* NaLiZnSe2 (space group C2/m): HSE12+SOC calculated smallest direct gap 2.977 eV
* InAl4PSb4 (space group I-4), (100) surface, 19.2 Å film: TASK calculated smallest direct gap 1.127 eV
* KCN (space group Pmmn), (001) surface plane, 5.3-Å-thick slab: N12-SX calculated smallest direct gap 6.686 eV
* MgAg2GeS4 (space group I-4), (100) surface plane, 11.3-Å-thick slab: LDA calculated smallest direct gap 1.407 eV
* Cd3HgS2Te2 (space group P3m1), (11-20) surface, 8.7 Å film: r²SCAN calculated smallest direct gap 1.691 eV
* Li2PbGeSe4 (space group I-42m): PBEsol calculated smallest direct gap 1.496 eV
* Ca4AlSn3 (space group I4/mcm), (101) surface plane, 10.6-Å-thick slab: PBEsol (remark: doubtful: the gap is so narrow that the bands may be crossed or inverted) calculated smallest direct gap 0.204 eV
* scheelite-type LuVO4 (space group I41/a), (101) surface plane, 9.0-Å-thick slab: HISS calculated smallest direct gap 5.453 eV; vs experiment: bulk LuVO4 (I41/amd): band gap 3.8 eV (single crystal)
* Cu2TeCl6 (space group R-3): HSE06+D3 calculated smallest direct gap 2.969 eV
* Ba2InO3Br (space group P4/nmm), (100) surface, 8.5 Å film: N12-SX calculated smallest direct gap 2.916 eV
* Cd4ZnS4Te (space group R3m), (11-20) surface, 6.2 Å film: HISS+SOC calculated smallest direct gap 2.702 eV
* In2Al3N5 (space group C2), (100) surface plane, 7.3-Å-thick slab: N12 calculated smallest direct gap 0.617 eV
* BaTiF6 (space group R-3m), (11-20) surface plane, 3.7-Å-thick slab: r²SCAN calculated smallest direct gap 5.382 eV
* CsRbCd2P2 (space group P-3m1), (11-20) surface, 6.6 Å film: HISS calculated smallest direct gap 1.532 eV
* Sc2Te3 (space group P21/m), (010) surface, 10.1 Å film: HSE06 calculated smallest direct gap 1.495 eV
* half-Heusler VRuSb (space group F-43m), (110) surface plane, 6.3-Å-thick slab: HSE06 calculated smallest direct gap 0.499 eV